According to PBE, a neutral carbon-on-nitrogen antisite defect in Hf2CN (#166) (28-atom cell) has a N(E) within ~0.4 eV of EF of 0.213 states/eV per atom.
At the GFN1-xTB (tight binding) level, tungsten replacing molybdenum in NbMoS2Se2 (#156) (1 in 4) (remark: doubtful: it relaxed to a cell whose proportions differ from the given one's by over 8%) shows a N(E) within ~0.4 eV of EF of 0.529 states/eV per atom.
At the RPBE level, the (11-20) surface plane of SrPtAs (#194) (6.3 Å film) (remark: doubtful) shows a N(E) within ~0.4 eV of EF of 0.854 states/eV per atom.
According to r²SCAN, Mo substituting for Hf (next to 3 C and 3 N) in Hf2ZrCN2 (P3m1) (1 in 8) has a N(E) within ~0.4 eV of EF of 0.268 states/eV per atom.
According to r²SCAN, TiWO5 (#31) has a N(E) within ~0.4 eV of EF of 0.001 states/eV per atom.
According to PBE, rock salt ZrN (#225) has a N(E) within ~0.4 eV of EF of 0.331 states/eV per atom.
According to PBE+D3(BJ), SnGe3 (#160) has a N(E) within ~0.4 eV of EF of 0.077 states/eV per atom.
According to PBEsol, a neutral platinum-on-aluminum antisite defect (11-fold site) in Pt2Al3 (#164) (under -0.8% of biaxial strain in the (0001) plane, 45-atom cell) has a N(E) within ~0.4 eV of EF of 0.223 states/eV per atom.
At the PBEsol level, tantalum replacing niobium in Nb2CP MAX phase (1 in 16) shows a N(E) within ~0.4 eV of EF of 0.339 states/eV per atom.
According to r²SCAN, nitrogen replacing carbon (site 4 of 4) in ZrTa6C7 (#12) (1 in 21) has a N(E) within ~0.4 eV of EF of 0.290 states/eV per atom.
At the PBEsol level, germanium replacing phosphorus in Y2PCl3 (#123) (1 in 4) (remark: doubtful) shows a N(E) within ~0.4 eV of EF of 0.189 states/eV per atom.
At the PBEsol level, strontium replacing potassium in KHg2 (#74) (1 in 8) shows a N(E) within ~0.4 eV of EF of 0.497 states/eV per atom.
According to PBEsol, Sb substituting for Ge (site 3 of 4) in Ge4Si3C3 (Cm) (1 in 12) has a N(E) within ~0.4 eV of EF of 0.184 states/eV per atom.
At the PBEsol level, nickel replacing cobalt in Ir3Co3Al2 (#187) (16.7% Ni) shows a N(E) within ~0.4 eV of EF of 1.167 states/eV per atom, a spin polarisation of the electronic states near the Fermi level of -34.03 % and a largest atomic spin magnetic moment of 1.474 μ_B.
At the PBE level, yttrium replacing hafnium in L12 HfIr3 (1 in 8) shows a N(E) within ~0.4 eV of EF of 0.755 states/eV per atom.
According to r²SCAN, Cu3NiAl4 (#229) has a N(E) within ~0.4 eV of EF of 0.205 states/eV per atom.
According to PBEsol, La2NbCrGe6 (P-3m1) has a N(E) within ~0.4 eV of EF of 0.451 states/eV per atom, an energy of mixing ΔE_mix (reference states: LaCrGe3 and LaNbGe3, both in space group P63/mmc) of 7.709 meV/atom, a modulus of rigidity (Hill average) of 68.09 GPa, an isotropic Young's modulus in the Voigt–Reuss–Hill (VRH) scheme of 167.9 GPa, a max. Γ phonon freq. (computed cell) of 275.5 cm^-1 and a VRH Poisson's ratio of 0.233.
According to PBEsol, YB6 (#221) has a N(E) within ~0.4 eV of EF of 0.121 states/eV per atom.
According to PBEsol, bismuth replacing sulfur in AgInSSe (#160) (1 in 7) (remark: doubtful) has a N(E) within ~0.4 eV of EF of 0.302 states/eV per atom.
At the LDA level, gallium replacing molybdenum in MoSiC2 (#115) (1 in 8) shows a N(E) within ~0.4 eV of EF of 0.583 states/eV per atom.
According to r²SCAN, TiNb3Ru6Al2 (#164) (remark: doubtful) has a N(E) within ~0.4 eV of EF of 0.260 states/eV per atom.
According to PBE, Cd substituting for Al in ZrAlB4 (Pmmm) (under +1% of biaxial strain in the (001) plane ({10-10} on the underlying hexagonal axes), 25% Cd) has a N(E) within ~0.4 eV of EF of 0.165 states/eV per atom.
According to LAK, half-Heusler NiMnSb has a N(E) within ~0.4 eV of EF of 0.324 states/eV per atom, a spin polarisation of the electronic states near the Fermi level of 49.07 % and a largest atomic spin magnetic moment of 4.022 μ_B. Experiment gives it an ordered moment of 3.85 μB (half-Heusler, for Mn, spin moment only, XMCD sum rules).
At the PBEsol level, BaCaGe2O6 (#123) shows a N(E) within ~0.4 eV of EF of 0.019 states/eV per atom.
At the PBEsol level, HfTiN (#65) shows a N(E) within ~0.4 eV of EF of 0.477 states/eV per atom.
According to r²SCAN, W9Ge6Si11Sb (Cm) has a N(E) within ~0.4 eV of EF of 0.159 states/eV per atom.
According to PBE, HfZr4TiN6 (#8) has a N(E) within ~0.4 eV of EF of 0.300 states/eV per atom.
At the PBEsol level, a neutral missing aluminum atom in CoAgAl2 (#123) (32-atom cell) shows a N(E) within ~0.4 eV of EF of 0.418 states/eV per atom, a spin polarisation of the electronic states near the Fermi level of 9.23 %, a net magnetic moment of the simulation cell (spin only) of 2.761 μ_B and a largest atomic spin magnetic moment of 0.390 μ_B.
According to revPBE, a neutral tungsten-on-titanium antisite defect (site 1 of 2) in Ti2W3CN4 (#156) (40-atom cell) has a N(E) within ~0.4 eV of EF of 0.322 states/eV per atom.
At the PBEsol level, a neutral missing nitrogen atom in delta-WN (36-atom cell) shows a N(E) within ~0.4 eV of EF of 0.457 states/eV per atom.
According to PBE, phosphorus replacing silicon in Ge2SiC (#160) (1 in 7) has a N(E) within ~0.4 eV of EF of 0.146 states/eV per atom.
According to PBE, a sheet of WMoTe4 has a N(E) within ~0.4 eV of EF of 0.257 states/eV per atom.